Relaxed structures from a DFT study of an O vacancy near the interface of SiO2 on Si(001) (model 3)

They can include metastable forms and reference structures, such as a clean host or a free molecule. Learned potentials proposed many of the starting structures, and made any amorphous part.

A reaction's end (H8O69Si133), relaxed in HSE06:
210
Lattice="10.8886 0 0 0 10.8886 0 0.5359 0.1607 30.0152" pbc="T T T"
O 2.808 8.195 0.178
O 8.305 2.716 0.275
Si 1.657 7.101 0.63
Si 1.287 1.289 0.735
Si 4.404 4.117 0.656
Si 3.925 9.318 0.654
Si 7.239 1.57 0.798
Si 7.456 7.391 0.806
Si 9.146 9.115 0.772
Si 9.423 3.781 0.855
Si 2.823 5.421 1.873
Si 2.817 0.033 1.997
Si 8.319 5.527 1.999
Si 0.089 8.21 1.992
Si 5.573 8.219 1.969
Si 5.667 2.776 2.081
Si 8.293 10.855 2.119
Si 10.924 2.619 2.19
Si 1.481 4.093 3.335
Si 4.216 6.775 3.288
Si 4.214 1.394 3.351
Si 6.971 4.175 3.423
Si 9.708 6.801 3.4
Si 1.446 9.572 3.373
Si 6.833 9.578 3.43
Si 9.62 1.279 3.54
Si 2.845 2.751 4.711
Si 5.547 5.482 4.745
Si 2.844 8.163 4.658
Si 8.27 8.179 4.707
Si 5.523 0.054 4.784
Si 8.281 2.75 4.778
Si 0.158 5.442 4.752
Si 0.134 10.858 4.835
Si 1.49 1.39 6.107
Si 6.903 1.407 6.128
Si 4.193 4.111 6.095
Si 9.671 4.09 6.112
Si 1.509 6.826 6.082
Si 6.918 6.839 6.099
Si 4.164 9.532 6.079
Si 9.617 9.51 6.127
Si 8.286 5.457 7.438
Si 11.006 8.158 7.446
Si 11.014 2.731 7.478
Si 5.548 2.765 7.466
Si 2.845 5.475 7.468
Si 5.546 8.202 7.451
Si 2.827 10.9 7.453
Si 8.273 10.912 7.467
Si 4.184 1.393 8.794
Si 9.636 1.379 8.841
Si 1.483 4.1 8.822
Si 6.927 4.113 8.819
Si 4.203 6.843 8.837
Si 9.65 6.803 8.801
Si 1.457 9.54 8.806
Si 6.893 9.567 8.822
Si 8.268 8.166 10.126
Si 5.531 0.067 10.164
Si 2.856 2.748 10.175
Si 8.264 2.747 10.197
Si 10.995 5.443 10.168
Si 5.578 5.474 10.179
Si 2.823 8.212 10.187
Si 11.005 10.893 10.18
Si 1.506 1.371 11.518
Si 4.23 4.107 11.541
Si 1.48 6.79 11.515
Si 6.939 6.83 11.54
Si 9.605 9.515 11.486
Si 4.171 9.626 11.535
Si 6.854 1.422 11.561
Si 9.631 4.111 11.553
Si 11.032 2.729 12.833
Si 10.94 8.111 12.817
Si 5.558 8.248 12.808
Si 8.199 10.86 12.806
Si 2.892 5.473 12.885
Si 8.259 5.453 12.947
Si 2.853 0.09 12.974
Si 5.541 2.802 13.005
Si 9.577 1.35 14.05
Si 1.421 9.468 14.099
Si 1.531 4.067 14.193
Si 4.252 6.928 14.195
Si 6.859 9.551 14.25
Si 9.627 6.808 14.297
Si 4.185 1.49 14.445
Si 6.885 4.191 14.414
Si 10.863 10.77 15.332
Si 8.347 2.683 15.529
Si 11.095 5.426 15.522
Si 2.778 8.196 15.505
Si 8.214 8.176 15.608
Si 5.606 5.776 15.735
Si 5.582 10.936 15.695
Si 2.995 3.1 15.808
O 1.025 0.842 16.144
Si 10.105 3.678 16.714
Si 1.923 6.426 16.779
Si 9.44 9.69 16.82
Si 3.999 9.634 16.874
Si 7.332 1.102 16.954
Si 3.968 4.808 17.057
Si 0.774 2.018 17.218
Si 6.898 7.12 17.245
O 2.289 2.601 17.265
O 8.409 10.833 17.429
H 3.106 10.551 17.634
O 5.176 3.878 17.832
O 10.204 8.866 18.027
H 9.731 4.061 18.088
O 1.209 6.921 18.233
O 6.889 1.933 18.292
Si 5.384 8.542 18.362
O 11.132 1.317 18.576
Si 6.36 3.384 18.778
Si 10.737 7.568 18.847
O 7.589 4.447 18.892
O 3.278 4.915 18.896
O 9.592 6.411 18.908
H 2.489 5.441 19.09
Si 8.013 6.013 19.096
O 5.996 9.811 19.236
H 3.339 4.158 19.512
O 4.748 7.534 19.511
Si 10.884 1.236 20.155
O 5.756 3.197 20.263
O 11.116 8.096 20.333
O 9.307 1.168 20.55
O 4.679 0.806 20.708
O 7.75 6.32 20.691
Si 5.644 10.398 20.703
O 0.677 10.749 20.686
O 0.647 2.564 20.787
O 3.24 2.983 20.91
Si 4.564 7.675 21.116
Si 4.723 2.356 21.151
Si 10.93 9.384 21.288
O 7.021 10.861 21.39
O 1.603 4.924 21.472
O 3.054 7.209 21.471
O 4.87 9.22 21.515
O 9.337 9.626 21.503
Si 8.592 0.17 21.616
Si 1.796 3.301 21.623
O 5.557 6.726 21.955
Si 7.043 6.125 22.138
Si 2.353 6.061 22.364
O 6.974 4.567 22.597
O 5.199 2.552 22.679
O 0.748 9.123 22.707
O 8.796 0.775 23.092
O 1.699 2.739 23.119
O 3.503 5.243 23.145
O 7.764 6.946 23.337
Si 6.214 3.485 23.537
O 1.369 6.707 23.453
H 2.099 3.2 23.863
Si 0.669 8.085 23.933
O 7.238 2.514 24.309
O 10.041 7.748 24.291
Si 8.102 1.159 24.489
O 5.355 4.287 24.652
Si 3.956 5.082 24.679
Si 8.594 7.218 24.7
O 7.158 10.809 24.968
O 1.387 8.709 25.216
O 2.763 4.191 25.332
O 4.105 6.529 25.354
O 9.31 1.454 25.517
O 8.73 5.823 25.526
O 7.939 8.366 25.646
O 5.428 8.817 25.765
H 2.875 10.616 25.931
Si 6.871 9.548 25.951
O 0.758 2.691 26.171
Si 2.147 9.447 26.435
Si 4.538 7.639 26.451
Si 10.151 2.236 26.645
Si 2.034 3.562 26.636
O 9.355 3.614 26.984
Si 8.971 5.193 26.999
O 3.21 8.356 27.036
O 3.12 2.62 27.363
O 5.298 4.146 27.438
O 1.072 9.943 27.541
O 6.918 10.167 27.454
O 1.62 4.777 27.602
O 5.383 6.826 27.577
O 10.185 6.025 27.705
O 5.371 1.441 27.768
O 7.601 5.371 27.828
O 10.342 1.177 27.861
Si 4.573 2.817 28.039
Si 6.023 5.439 28.125
Si 6.146 0.224 28.521
Si 0.572 5.522 28.579
Si 11.025 10.767 28.573
O 9.928 9.754 29.212
O 1.377 6.71 29.319
O 5.09 10.191 29.331
H 7.708 7.304 29.389
O 7.203 0.924 29.512
O 4.416 3.122 29.619
O 10.891 4.45 29.631
O 5.78 5.344 29.728
H 2.38 2.41 29.798
O 0.984 0.364 29.852

A reaction's end (H8O69Si133), relaxed in HSE06:
210
Lattice="10.8886 0 0 0 10.8886 0 0.5359 0.1607 30.0152" pbc="T T T"
O 2.8 8.196 0.191
O 8.297 2.718 0.284
Si 1.649 7.102 0.639
Si 1.272 1.29 0.741
Si 4.386 4.122 0.656
Si 3.914 9.321 0.665
Si 7.228 1.574 0.803
Si 7.442 7.393 0.811
Si 9.132 9.116 0.776
Si 9.415 3.784 0.863
Si 2.813 5.424 1.883
Si 2.804 0.035 2.003
Si 8.307 5.528 2.001
Si 0.077 8.212 1.995
Si 5.563 8.221 1.978
Si 5.651 2.778 2.08
Si 8.282 10.857 2.125
Si 10.917 2.623 2.199
Si 1.473 4.096 3.345
Si 4.207 6.776 3.296
Si 4.204 1.394 3.354
Si 6.96 4.175 3.423
Si 9.697 6.801 3.402
Si 1.434 9.573 3.377
Si 6.824 9.579 3.438
Si 9.612 1.279 3.545
Si 2.837 2.749 4.717
Si 5.541 5.48 4.749
Si 2.833 8.165 4.663
Si 8.262 8.178 4.712
Si 5.512 0.056 4.788
Si 8.271 2.751 4.779
Si 0.146 5.444 4.756
Si 0.126 10.858 4.84
Si 1.484 1.389 6.113
Si 6.895 1.408 6.131
Si 4.19 4.106 6.099
Si 9.66 4.09 6.115
Si 1.496 6.829 6.085
Si 6.911 6.836 6.104
Si 4.154 9.533 6.084
Si 9.611 9.506 6.129
Si 8.278 5.455 7.446
Si 11.005 2.731 7.479
Si 5.543 2.762 7.477
Si 2.836 5.473 7.458
Si 5.538 8.2 7.452
Si 10.998 8.159 7.456
Si 2.821 10.9 7.461
Si 8.267 10.91 7.463
Si 4.181 1.387 8.806
Si 9.629 1.373 8.837
Si 1.482 4.099 8.815
Si 6.924 4.11 8.831
Si 4.188 6.837 8.827
Si 9.642 6.801 8.81
Si 1.45 9.543 8.817
Si 6.89 9.566 8.818
Si 8.257 8.168 10.129
Si 5.535 0.057 10.171
Si 8.264 2.734 10.203
Si 2.848 2.751 10.176
Si 11.001 5.439 10.164
Si 5.556 5.472 10.173
Si 2.82 8.205 10.185
Si 10.995 10.901 10.188
Si 1.5 1.381 11.525
Si 4.223 4.103 11.548
Si 9.655 4.09 11.542
Si 1.477 6.79 11.517
Si 6.906 6.835 11.527
Si 9.594 9.521 11.489
Si 4.181 9.601 11.533
Si 6.853 1.412 11.575
Si 10.932 8.116 12.81
Si 8.197 10.856 12.833
Si 2.864 0.08 12.938
Si 11.048 2.735 12.877
Si 8.242 5.431 12.866
Si 2.89 5.477 12.891
Si 5.551 8.24 12.854
Si 5.527 2.789 13.013
Si 9.581 1.343 14.08
Si 1.435 9.485 14.067
Si 1.551 4.102 14.239
Si 9.558 6.796 14.213
Si 4.233 6.907 14.239
Si 6.856 9.557 14.296
Si 4.175 1.443 14.44
Si 6.923 4.179 14.366
Si 10.899 10.765 15.338
Si 10.968 5.436 15.461
Si 2.77 8.239 15.499
Si 8.323 2.667 15.551
Si 8.219 8.136 15.604
Si 5.702 5.778 15.7
Si 3.011 3.037 15.821
Si 5.58 10.948 15.756
O 1.035 0.865 16.153
Si 10.078 3.683 16.709
Si 1.607 6.626 16.719
Si 9.479 9.634 16.791
H 2.63 5.576 16.868
Si 3.997 9.628 16.913
Si 7.378 1.073 17.026
Si 4.533 4.336 17.006
Si 0.753 2.036 17.231
O 2.258 2.655 17.282
Si 6.917 7.103 17.281
O 8.425 10.753 17.327
O 5.744 3.319 17.465
H 3.1 10.539 17.677
H 9.745 4.114 18.075
O 10.107 8.911 18.117
O 1.108 7.077 18.212
O 3.987 4.926 18.435
Si 5.392 8.533 18.396
O 7.29 1.744 18.53
O 11.093 1.316 18.567
Si 6.631 3.192 18.811
Si 10.67 7.631 18.931
H 3.512 4.321 19.012
O 7.694 4.404 18.982
O 9.576 6.434 18.992
Si 8.013 5.995 19.153
O 6.011 9.821 19.236
O 4.772 7.556 19.56
O 5.738 3.169 20.14
Si 10.878 1.28 20.16
O 11.093 8.143 20.403
O 9.313 1.228 20.591
O 4.661 0.82 20.656
O 0.651 2.628 20.72
O 7.694 6.346 20.719
Si 5.646 10.428 20.696
O 0.673 10.799 20.71
O 3.238 3.02 20.867
Si 4.701 2.379 21.081
Si 4.558 7.715 21.155
Si 10.919 9.447 21.337
O 1.588 4.981 21.441
O 7.011 10.921 21.385
O 3.04 7.287 21.503
O 4.885 9.262 21.533
O 9.324 9.682 21.533
Si 8.578 0.225 21.635
Si 1.802 3.364 21.56
O 5.53 6.767 22.022
Si 7.009 6.151 22.175
Si 2.324 6.109 22.341
O 5.208 2.574 22.602
O 6.951 4.587 22.609
O 0.73 9.197 22.76
O 8.767 0.818 23.116
O 1.676 2.784 23.053
O 3.462 5.283 23.137
O 1.327 6.744 23.432
O 7.756 6.959 23.364
Si 6.175 3.492 23.521
H 2.056 3.241 23.808
Si 0.652 8.116 23.951
O 7.179 2.523 24.325
O 10.024 7.787 24.316
Si 8.06 1.181 24.509
O 5.293 4.277 24.63
Si 3.911 5.099 24.665
Si 8.585 7.236 24.724
O 7.129 10.816 24.977
O 1.382 8.704 25.244
O 2.715 4.213 25.32
O 4.082 6.533 25.366
O 9.259 1.476 25.548
O 8.73 5.84 25.546
O 7.921 8.376 25.673
O 5.407 8.821 25.772
Si 6.847 9.556 25.961
H 2.866 10.621 25.951
O 0.734 2.689 26.173
Si 4.521 7.641 26.459
Si 2.14 9.452 26.456
Si 2.009 3.57 26.625
Si 10.128 2.246 26.66
O 9.35 3.63 27.012
Si 8.963 5.208 27.018
O 3.202 8.362 27.061
O 3.107 2.635 27.346
O 5.294 4.151 27.44
O 6.895 10.174 27.464
O 1.598 4.777 27.604
O 5.371 6.831 27.584
O 1.065 9.951 27.562
O 10.171 6.041 27.733
O 5.349 1.448 27.779
O 7.59 5.383 27.843
O 10.328 1.183 27.874
Si 4.553 2.829 28.035
Si 6.011 5.445 28.13
Si 6.128 0.233 28.53
Si 0.563 5.525 28.589
Si 11.007 10.772 28.584
O 9.908 9.755 29.216
O 1.377 6.708 29.328
O 5.076 10.201 29.346
H 7.691 7.309 29.395
O 7.189 0.933 29.517
O 4.385 3.138 29.615
O 10.888 4.453 29.646
O 5.765 5.349 29.734
H 2.363 2.398 29.79
O 0.953 0.363 29.876
